Formula	Space group	System	Functional	Result
hexagonal CSi	P6₃mc, hexagonal	Cu on Si's site at the C core of the Frank partial of vacancy type, 4H, 1/4[0001] Burgers vector, ⟨11-20⟩ line, (0001) fault, lowest core configuration found, one defect per 12.3 Å of dislocation line	DFT (r2SCAN)	distance between copper and its closest atom in the bulk, charge -1 1.99 Å; net charge on the copper atom from Löwdin population analysis, for the bulk defect with total charge -1 1.12 e; local magnetic moment of Cu in the bulk host, charge state -1 (Hirshfeld partitioning) 0.62 μB
cubic AlAs	F4̄3m, cubic	interstitial Cu at the Al core of the 90° Shockley partial, Burgers vector 1/6⟨112⟩, line along ⟨110⟩, glide plane (111), core structure: glide set, with the double-period reconstruction, one defect per 16.1 Å of line	DFT (r2SCAN)	nearest-neighbor distance of Cu at the dislocation core, charge state +1 2.39 Å; Löwdin atomic charge of Cu at the dislocation core (defect charge state +1) 0.76 e; separation between the most favourable binding site and the centre of the dislocation core in charge state +1 1.4 Å; ΔV/V (Voronoi) of its most favorable site in the clean core (q = +1) 0.8 %